## AuGaS₂ (Cc, No. 9)
PET-OMAD-S (machine-learned potential) results
formation energy: -0.42 eV/atom

## Fe₇Co (Im3̄m, No. 229)
r2SCAN results
D_calc: 8.083 g cm⁻³
⟨d_NN⟩: 2.467 Å
lattice constant a: 5.696 Å
mean distance d_avg of the 8 nearest atoms from the Co site: 2.467 Å